DFT results

- MoPtGa (space group #65): optB88-vdW (remark: doubtful: it includes the strain energy of another functional's geometry) E_f -0.2 eV per atom
- Hf₃PN (space group #63): HSE06 E_f -1.4 eV per atom
- Zn2BeCd3Se6 (space group P3m1): PBEsol E_f -0.6 eV per atom
- Ag2CuSn (space group P4/mmm): r²SCAN+rVV10 E_f 0.1 eV per atom
- TiSn₂O₆ (space group #162): r2SCAN E_f -2.2 eV per atom
- Ag2Ga2Se3S (space group Fmm2): r2SCAN E_f -0.4 eV per atom
- MnCoPt₂Ni₂ (space group #10): BLYP (remark: doubtful: it includes the strain energy of another functional's geometry) E_f 0.0 eV per atom
- NbPt₄Se₈Te₂ (space group #156): LDA (remark: doubtful: it includes the strain energy of another functional's geometry) E_f -0.4 eV per atom
- Zn₂SSe (space group #156): LDA (remark: doubtful: it includes the strain energy of another functional's geometry) E_f -0.8 eV per atom
- PtRhNiAl3 (space group P4mm): PBEsol E_f -0.9 eV per atom
- Hf2TiS5Se (space group P3m1): r²SCAN+D3(BJ) E_f -1.7 eV per atom
- Pb₂Zn₂SnSe₅ (space group #160): PET-MAD-S 1.6 (machine-learned potential) (remark: doubtful: it relaxed to a cell whose proportions differ from the given one's by over 8%) E_f -0.6 eV per atom
- Na₅HCl₄ (space group #139): PBEsol E_f -1.5 eV per atom
- TaNbW₆ (space group #123): r²SCAN-L (remark: doubtful: it includes the strain energy of another functional's geometry) E_f -0.1 eV per atom
- CuAu2Sn4 (space group C2/m): BEEF-vdW (remark: doubtful: it includes the strain energy of another functional's geometry) E_f 0.0 eV per atom
- YCuZnGe₂ (space group #107): r2SCAN E_f -0.4 eV per atom